compound	space group	theory	energy of formation [eV/atom]
Cs3Zn8Sb4As4	#123	r2SCAN+rVV10	-0.33